| Formula | Space group | System | Method | Remark | Result |
|---|---|---|---|---|---|
| Li7Pb2 | Cmmm | - | vdW-DF-C09 | - | N(E) within ~0.4 eV of EF 0.193 states/eV per atom |
| ordered Hf0.5Zr0.5Ge | Pmmn | - | LAK | - | N(E) within ~0.4 eV of EF 0.372 states/eV per atom |
| ReTe2 | Pa-3 | - | DFT-PBE | - | N(E) within ~0.4 eV of EF 0.928 states/eV per atom; spin polarization ratio near the Fermi energy -33.40 %; maximum site-projected spin moment 0.509 μB |
| MnFePtCo | P4mm | -2.4% (100) biaxial strain | DFT-PBEsol | doubtful | N(E) within ~0.4 eV of EF 0.965 states/eV per atom; maximum site-projected spin moment 3.128 μB; strain energy per atom 14.23 meV atom⁻¹; avg. in-plane stress (+ = tension) -7.242 GPa |
| Nb3TiO8 | P2/m | under uniaxial strain of +1.5% in the [001] direction, other dimensions fixed | DFT-PBEsol | - | N(E) within ~0.4 eV of EF 0.467 states/eV per atom; strain energy per atom 2.306 meV atom⁻¹; uniaxial stress (tension positive) 4.706 GPa |
| ordered Ta1.5Nb0.5TiC3 | Pm | +2.25% (001) biaxial strain | DFT-PBE | - | N(E) within ~0.4 eV of EF 0.333 states/eV per atom; strain energy per atom 19.89 meV atom⁻¹; avg. in-plane stress (+ = tension) 12.58 GPa |
| SnSTe | P3m1 | - | rVV10 | - | N(E) within ~0.4 eV of EF 0.486 states/eV per atom |
| TiTaNbCo9 | P4mm | +3% (110) biaxial strain | DFT (LDA) | - | N(E) within ~0.4 eV of EF 1.246 states/eV per atom |
| Ta2W3Ge5Si5 | Cm | -2.4% [010] uniaxial strain | DFT-PBEsol | - | N(E) within ~0.4 eV of EF 0.257 states/eV per atom; strain energy per atom 11.54 meV atom⁻¹; uniaxial stress (tension positive) -10.77 GPa |
| TiTaWVC2 | Pm | +2.25% [100] uniaxial strain | DFT-PBEsol | - | N(E) within ~0.4 eV of EF 0.504 states/eV per atom |
| AgCu6In5 | P3m1 | - | DFT (r2SCAN) | - | N(E) within ~0.4 eV of EF 0.335 states/eV per atom |
| Hf3CN2 | C2/m | ordered C2/m structure with 44% unlike-atom pairs | DFT (LDA) | - | N(E) within ~0.4 eV of EF 0.238 states/eV per atom; energy difference ΔE with respect to the C2/m arrangement having 50% dissimilar-atom pairs -0.491 meV atom⁻¹ |
| NbSn2 | Fddd | +2.4% uniaxial strain along [001], other dimensions held | DFT (LDA) | - | N(E) within ~0.4 eV of EF 0.545 states/eV per atom |
| P | Cmce | at p = 2 GPa | PBE+D3(BJ) | - | N(E) within ~0.4 eV of EF 0.123 states/eV per atom |
| TiTaAl2 | Amm2 | - | DFT-PBEsol | - | N(E) within ~0.4 eV of EF 0.645 states/eV per atom |
| HfTi5N6 | P-1 | - | r2SCAN+SOC | - | N(E) within ~0.4 eV of EF 0.390 states/eV per atom |